DFT results

Calculations on a pair of substitutional phosphorus atoms on the Cu sublattice of cubic Cu (copper) in Fm-3m (108-site cell, d_pair = 4.42 Å, site-to-site distance 4.37 Å, 2 host neighbors in common) with PBEsol on rescaled r2SCAN geometries (remark: the same calculation in r2SCAN missed its lab check on indium's pairs in Cu and Ag) yield a binding energy (positive if they attract) of -0.040 eV.